compound & symmetry & theory & compression modulus [GPa] \\
\hline
MgCd2F6 & P-31m & PBEsol & 86 \\
Mo6Cr5Nb & Immm & PET-OMat-S (machine-learned potential) & 229 \\